Simulation summary

Calculations on Mg2IrCu3 (R-3m) with PBEsol yield a shear modulus of 55 GPa and a modulus of elasticity of 145 GPa. With r²SCAN+rVV10, we obtain for Ba$_{2}$Bi$_{3}$Ca$_{2}$ (Fdd2, no. 43) a shear modulus of 12 GPa and a modulus of elasticity of 32 GPa.